Computed values

According to vdW-DF3-opt1, CoRu3W (Cm) has a density of states within about 0.2 eV of the Fermi level of 0.989 states/eV per atom.
According to MACE-MPA-0 (machine-learned potential), ClGdO4Sb2 (P4/mmm) (remark: without LO-TO splitting) has a highest zone-center phonon of 527 cm-1.
At the hybrid DFT (HSE06) level, Mo2TiSiC4 (P3m1) shows a formation energy of 0.20 eV/atom.
According to DFT-PBEsol, Ga3GeNi4 (R3) has a formation energy of -0.43 eV/atom.
At the TASK level, Ba3HfMn2O9 (P3m1) (remark: doubtful) shows a hole mass (harmonic mean over directions) of 1.483 m_e.
At the HSE06+D3 level, I6Li2Te (R-3) shows a lattice constant a of 7.290 Å, a lattice constant c of 21.03 Å, a density of 4.647 g/cm³ and a mean distance to the nearest neighbour of 2.941 Å.
At the DFT-PBEsol level, Ni5Pd (P4/mmm) (remark: without LO-TO splitting) shows a highest zone-center phonon of 289 cm-1.
At the DFT (LDA) level, Li3AgLu4Se8 (P-3m1) shows a volume of 20.9 Å³/atom.